DFT results

crystal, symmetry, system, theory, remark, largest atomic spin magnetic moment [μ_B]
(1 0 0)-oriented tetragonal UCu2Si2 surface, "I4/mmm, tetragonal", 5.8 Å film, r2SCAN, doubtful: the result may have an error that comes from the set-up or the analysis, 2.701
orthorhombic FeAg3F7, "Cmmm, orthorhombic", -, HSE12s, not the ground state, 4.354
rhombohedral CaCuF6, "R-3, rhombohedral", -, HISS, -, 0.946
tetragonal CsNiC2N2Br, "I4/mmm, tetragonal", -, r2SCANh, -, 1.670
L12 VPd3, -, -, LDA, -, 1.141
tetragonal PrSF, "P4/nmm, tetragonal", -, PBEsol, -, 1.926
plutonium trichloride (PuCl3), -, two-dimensional structure, SOGGA, -, 4.999
orthorhombic LaInO3, Pnma, "Re substituting for In, 1 in 8", r2SCAN, "doubtful: differences from other cells or methods may come from unequal k-meshes, smearings or other settings", 1.195